First-principles data

DFT (r2SCAN) run on rocksalt BaO (Fm-3m, #225) finished: length of lattice vector a = 5.542 Å; vs experiment: a = 5.523 Å (face-centred cubic)
DFT (PBEsol) run on ordered Sc0.25In0.75N (P-43m, #215), substitutional C impurity at the N site, substitution level 1/16 finished: length of lattice vector a = 4.962 Å, average bond length at the dopant site (4 nearest neighbors) = 2.188 Å, atomic volume change ΔΩ/Ω0 = 0.635 %
DFT (PBEsol) run on Ge3SSeTe (P3m1, #156) finished: length of lattice vector a = 3.964 Å, lattice constant c = 9.644 Å, crystal density = 5.778 g/cm³, average nearest-neighbor distance ⟨dNN⟩ = 2.764 Å, smallest interatomic separation = 2.701 Å
DFT (PBE) run on HfZrO4 (P21), Y substituting for Zr, 1 in 4 finished: length of lattice vector a = 5.259 Å, lattice parameter b = 5.243 Å, lattice constant c = 5.381 Å, average bond length at the dopant site (7 nearest neighbors) = 2.289 Å, atomic volume change ΔΩ/Ω0 = 2.207 %
DFT (PBEsol) run on HfO4W (Cmmm, #65) finished: length of lattice vector a = 6.766 Å, lattice parameter b = 6.941 Å, lattice constant c = 3.023 Å, crystal density = 9.974 g/cm³, average nearest-neighbor distance ⟨dNN⟩ = 2.024 Å, smallest interatomic separation = 1.997 Å
DFT (PBE) run on AlCu6Ir (P4/mmm, #123) finished: length of lattice vector a = 3.743 Å, lattice constant c = 7.174 Å
rev-vdW-DF2 run on PbSe (I4/mmm) finished: length of lattice vector a = 4.367 Å, lattice constant c = 6.153 Å, crystal density = 8.101 g/cm³, average nearest-neighbor distance ⟨dNN⟩ = 3.076 Å, mean Pb–neighbor distance (6 nearest neighbors) = 3.084 Å; vs experiment: PbSe (cubic, Fm-3m): density = 8.15 g/cm³
DFT (PBE) run on Al10NbW (P312, #149), substitutional Si impurity at the Al site (site 2 of 5), substitution level 1/30 finished: length of lattice vector a = 4.938 Å, lattice constant c = 8.982 Å, average bond length at the dopant site (12 nearest neighbors) = 2.800 Å, atomic volume change ΔΩ/Ω0 = -0.538 %
DFT (PBEsol) run on ordered Sc0.75In0.25N (C2/m, #12) finished: length of lattice vector a = 10.56 Å, lattice parameter b = 3.206 Å, lattice constant c = 5.532 Å, crystal density = 5.497 g/cm³, average nearest-neighbor distance ⟨dNN⟩ = 2.221 Å, lattice angle β of the conventional cell = 99.73 °
DFT (PBEsol) run on ordered Ge0.625Si0.375 (P3m1, #156), substitutional B impurity at the Si site (site 1 of 6), substitution level 1/18 finished: length of lattice vector a = 3.910 Å, lattice constant c = 25.81 Å, average bond length at the dopant site (4 nearest neighbors) = 2.094 Å, atomic volume change ΔΩ/Ω0 = -1.881 %
DFT (r2SCAN) run on ordered Sc0.75Al0.25N (C2/m, #12) finished: length of lattice vector a = 9.789 Å, lattice parameter b = 4.449 Å, lattice constant c = 8.826 Å
DFT (PBEsol) run on O4TiV (P-42_1m, #113), substitutional Nb impurity at the vanadium site, substitution level 1/4 finished: length of lattice vector a = 4.598 Å, lattice constant c = 5.837 Å, average bond length at the dopant site (6 nearest neighbors) = 1.974 Å, atomic volume change ΔΩ/Ω0 = 2.775 %
DFT (PBEsol) run on Al2C3Zr5 (R-3m, #166) finished: length of lattice vector a = 3.303 Å, lattice constant c = 51.44 Å
DFT (PBE) run on Cs4SnS4 (P-43m), N substituting for S, 1 in 16 finished: length of lattice vector a = 7.190 Å, mean nearest-neighbor distance dNN of the dopant site = 2.069 Å, atomic volume change ΔΩ/Ω0 = 2.325 %
PBE+D3(BJ) run on TaNbS3Se (P3m1) finished: length of lattice vector a = 3.333 Å, lattice constant c = 12.12 Å
DFT (PBE) run on chalcopyrite GeMgP2 finished: length of lattice vector a = 5.800 Å, lattice constant c = 10.72 Å
DFT (PBE) run on AgLa3S7Si (P6_3, #173), substitutional P impurity at the S site (site 1 of 3), 7.14% P substitution finished: length of lattice vector a = 10.50 Å, lattice constant c = 5.855 Å, mean nearest-neighbor distance dNN of the dopant site = 2.181 Å, atomic volume change ΔΩ/Ω0 = 0.544 %
DFT (PBE) run on GeO2 (Cmmm, #65), biaxially strained by +0.75% in the (110) plane finished: length of lattice vector a = 6.332 Å, lattice parameter b = 6.396 Å, lattice constant c = 2.928 Å
DFT (PBEsol) run on CuH3Sr (Pm-3m, #221), substitutional Pt impurity at the Cu site, substitution level 1/8 finished: length of lattice vector a = 3.734 Å, average bond length at the dopant site (6 nearest neighbors) = 1.890 Å, atomic volume change ΔΩ/Ω0 = 2.251 %
DFT (r2SCAN) run on Lu2Se3 (Immm) finished: length of lattice vector a = 3.978 Å, lattice parameter b = 5.556 Å, lattice constant c = 12.37 Å, crystal density = 7.126 g/cm³, average nearest-neighbor distance ⟨dNN⟩ = 2.789 Å, smallest interatomic separation = 2.785 Å
r2SCAN+D3(BJ) run on AlB2N2P (Cm) finished: length of lattice vector a = 10.89 Å, lattice parameter b = 2.898 Å, lattice constant c = 4.901 Å, lattice angle β of the conventional cell = 95.49 °
DFT (r2SCAN) run on B1 BaTe, substitutional S impurity at the Te site, substitution level 1/16 finished: length of lattice vector a = 7.027 Å, average bond length at the dopant site (6 nearest neighbors) = 3.371 Å, atomic volume change ΔΩ/Ω0 = -1.585 %
DFT (PBEsol) run on Ag2CuSn (Pmn2_1, #31), substitutional In impurity at the Sn site, substitution level 1/8 finished: length of lattice vector a = 4.600 Å, lattice parameter b = 4.989 Å, lattice constant c = 5.832 Å, average bond length at the dopant site (12 nearest neighbors) = 2.868 Å, atomic volume change ΔΩ/Ω0 = -0.289 %
DFT (PBEsol) run on PtSeTe (P3m1, #156) finished: length of lattice vector a = 3.915 Å, lattice constant c = 4.934 Å, crystal density = 10.18 g/cm³, average nearest-neighbor distance ⟨dNN⟩ = 2.599 Å, smallest interatomic separation = 2.576 Å
DFT (PBE) run on HfZrN2 (P-6m2), Na substituting for Hf, 25% Na finished: length of lattice vector a = 3.179 Å, lattice constant c = 5.485 Å, average bond length at the dopant site (6 nearest neighbors) = 2.374 Å, atomic volume change ΔΩ/Ω0 = 0.707 %
rev-vdW-DF2 run on 2H-MoSe2 (P63/mmc), Cr substituting for Mo, 1 in 8 (remark: doubtful) finished: length of lattice vector a = 3.292 Å, lattice constant c = 13.00 Å, average bond length at the dopant site (6 nearest neighbors) = 2.463 Å, atomic volume change ΔΩ/Ω0 = -0.940 %
DFT (PBEsol) run on MgN2Si (P3m1, #156) finished: length of lattice vector a = 3.086 Å, lattice constant c = 5.272 Å, crystal density = 3.071 g/cm³, average nearest-neighbor distance ⟨dNN⟩ = 1.785 Å, average distance from Si to the nearest atom = 1.641 Å; vs experiment: MgN2Si (Pna21): density = 3.14 g/cm³ (ceramic, 300 K)
rev-vdW-DF2 run on AlBN2 (Cm, #8), substitutional C impurity at the N site (site 5 of 6), substitution level 1/18 finished: length of lattice vector a = 11.02 Å, lattice parameter b = 2.728 Å, lattice constant c = 7.680 Å, mean nearest-neighbor distance dNN of the dopant site = 1.482 Å, atomic volume change ΔΩ/Ω0 = 1.069 %
DFT (PBEsol) run on ordered Sn0.25Si0.75 (P1, #1), substitutional P impurity at the Si site (site 9 of 9), substitution level 1/18 finished: length of lattice vector a = 3.963 Å, lattice parameter b = 7.023 Å, lattice constant c = 10.67 Å, average bond length at the dopant site (4 nearest neighbors) = 2.488 Å, atomic volume change ΔΩ/Ω0 = -1.118 %
DFT (r2SCAN) run on CdSeTeZn (P1, #1), substitutional Ga impurity at the Zn site (next to 1 Se and 3 Te), substitution level 1/6 finished: length of lattice vector a = 4.344 Å, lattice parameter b = 7.509 Å, lattice constant c = 11.56 Å, average bond length at the dopant site (4 nearest neighbors) = 2.661 Å, atomic volume change ΔΩ/Ω0 = 1.600 %
DFT (PBE) run on face-centered cubic Co finished: length of lattice vector a = 3.518 Å; vs experiment: a = 3.552 Å (fcc, 298 K, metastable phase)
DFT (PBEsol) run on rutile-type O2Ru, substitutional F impurity at the O site, substitution level 1/16 finished: length of lattice vector a = 4.479 Å, lattice constant c = 3.105 Å, average bond length at the dopant site (3 nearest neighbors) = 2.080 Å, atomic volume change ΔΩ/Ω0 = 0.952 %